Simulation summary

crystal & space group & case & method & remark & result & expt. \\
\hline
ScN & P4$_2$/mnm & - & HSE06 & - & computed bandgap 3.22 eV & ScN (Fm-3m): band gap 0.9 eV \\
FePdCl$_4$ & I$\bar{4}$ & ↑↑ spin arrangement & PBEsol+U & - & magnetic moment 0.67 Bohr magnetons per atom & - \\
MoW$_3$O$_{12}$ & Pmmm & (010)-plane biaxial strain: +1.6% & r2SCAN & - & ⟨σ$_∥$⟩ (tension positive) 6.863 GPa & - \\
AlZnDy & P$\bar{6}$2m & - & SevenNet-l3i5 (machine-learned potential) & without LO-TO splitting & top zone-centre optical mode 221 1/cm & - \\